SrMg₃La₂ (P4/mmm, no. 123)
functional: optPBE-vdW
density of states within about 0.2 eV of the Fermi level: 0.955 states/eV per atom
Drude plasma energy (mean over directions): 2.623 eV
Drude plasma energy (in the basal plane): 2.728 eV
Drude plasma energy (along c): 2.401 eV
resistivity times mean free path, ρλ (mean over directions): 23.15 10⁻¹⁶ Ω m²
resistivity times mean free path, ρλ (in the basal plane): 22.49 10⁻¹⁶ Ω m²

MoV₂C₂ (R-3m, no. 166), on the lattice of TiV2C2
functional: optB88-vdW
density of states within about 0.2 eV of the Fermi level: 0.756 states/eV per atom

Ta₃W₂ (R-3m, no. 166)
functional: r2SCAN
density of states within about 0.2 eV of the Fermi level: 0.812 states/eV per atom

Mn2Bi (P4/nmm)
functional: WC
remark: not the ground state
density of states within about 0.2 eV of the Fermi level: 0.733 states/eV per atom
spin polarisation near the Fermi level: -26.58 %
largest spin moment on one atom: 3.675 μB

Ti₂ZrNi (P4/mmm, no. 123), on the lattice of Ti2NbNi
functional: mBEEF
density of states within about 0.2 eV of the Fermi level: 0.961 states/eV per atom
mean Fermi velocity: 3.075 10⁵ m/s

LuRu₃B (Pm-3m, no. 221), on the lattice of HfRu3B
functional: HISS+SOC
density of states within about 0.2 eV of the Fermi level: 0.593 states/eV per atom

Y₂SiS (P4/mmm, no. 123), on the lattice of Y2SiSe
functional: r2SCAN+SOC
density of states within about 0.2 eV of the Fermi level: 0.174 states/eV per atom
mean Fermi velocity: 5.636 10⁵ m/s

Zr₅WC₃ (P3m1, no. 156)
functional: PBEsol
remark: doubtful
density of states within about 0.2 eV of the Fermi level: 0.819 states/eV per atom

TiGaB (P-6m2), -0.5% biaxial strain in the (0001) plane
functional: HSE06
density of states within about 0.2 eV of the Fermi level: 0.102 states/eV per atom
energy relative to the unstrained cell: 0.869 meV/atom
mean in-plane stress, positive in tension: -2.378 GPa

NiCuAs (P4/nmm, no. 129)
functional: HSE06
density of states within about 0.2 eV of the Fermi level: 0.454 states/eV per atom

Sr₂AgIn₃ (Cm, no. 8)
functional: r2SCAN
density of states within about 0.2 eV of the Fermi level: 0.477 states/eV per atom
Drude plasma energy (mean over directions): 3.428 eV
resistivity times mean free path, ρλ (mean over directions): 24.02 10⁻¹⁶ Ω m²

La2ZnAl3 (R-3m), on the lattice of Sc2ZnAl3
functional: PBEsol
density of states within about 0.2 eV of the Fermi level: 0.390 states/eV per atom